Within HSEsol, a sheet of Sn2Pb2I7Br (remark: doubtful: it includes the strain energy of another functional's geometry) is found to have a mixing enthalpy ΔH_mix with respect to PbSnBr4 and PbSnI4 in the same 2D structure of 1.704 meV per atom. A sheet of Pb2Sn2I3Br5 was studied in HSEsol (remark: doubtful: it includes the strain energy of another functional's geometry), where its mixing enthalpy ΔH_mix with respect to PbSnBr4 and PbSnI4 in the same 2D structure equals 0.284 meV per atom.